DFT results

1. Ti2NbMoAl12 in Pmmm, -0.5% biaxial strain in the (100) plane: GGA-PBEsol cell parameter a 3.815 Å, cell length b 7.564 Å, lattice constant c 8.470 Å, ρ 4.133 g cm⁻³, mean nearest-neighbour distance 2.682 Å, minimum distance from Ti to its nearest neighbors 2.680 Å
2. B2FeOsW in Pnnm: GGA-PBE cell parameter a 7.431 Å, cell length b 9.511 Å, lattice constant c 2.939 Å